{"formula": "Cu3As", "sg": "I4/mmm", "case": "(112) surface", "xc": "the study of adsorption in HSE06+D4 (starting from r2SCAN's structures)", "HSE06+D4 adsorption energy of sulfur [eV]": -1.16}